{"compound": "EuPdZn", "space_group": "Pnma", "method": "r2SCAN", "calculated density [g/cm3]": 8.55, "cohesive energy per atom [eV atom⁻¹]": 3.24, "total density of states (TDOS) at E_F [per eV per atom]": 0.56}
{"compound": "KInSe2", "space_group": "I-42d", "method": "PBE", "calculated density [g/cm3]": 3.76, "E_hull (compound itself excluded from the hull) [meV per atom]": 28, "cohesive energy per atom [eV atom⁻¹]": 3.00}